First-principles data

At the r²SCAN + transition-state theory level, single hydrogen atom at an oxygen vacancy site in amorphous In-Sn-Zn oxide, cation ratio In:Sn:Zn = 1:1:1 (average over sites) (remark: a learned potential made the glass; not checked against measurements; in r2SCAN it would probably ionise first at some sites) shows a log10 of the lowest-barrier hop's rate per second (charge +1, from H on metal to a hydroxyl, at 100 °C) of -0.9, a log10 of the lowest-barrier hop's rate per second (charge +1, from H on metal to a hydroxyl, at 250 °C) of 3.1 and a log10 of the lowest-barrier hop's rate per second (charge +1, from H on metal to a hydroxyl, at 400 °C) of 5.4.

At the r²SCAN + transition-state theory level, interstitial O in amorphous In-Ga-Zn oxide (In:Ga:Zn = 1:3:2) (mean over sites) (remark: a learned potential made the glass; not checked against measurements; it may sooner change its charge at most sites; a lower hop is often missed) shows a log10 of the lowest-barrier hop's rate per second (charge 0, the O-O bond passes to another pair of O, at 100 °C) of -0.7, a log10 of the lowest-barrier hop's rate per second (charge 0, the O-O bond passes to another pair of O, at 250 °C) of 3.2 and a log10 of the lowest-barrier hop's rate per second (charge 0, the O-O bond passes to another pair of O, at 400 °C) of 5.4.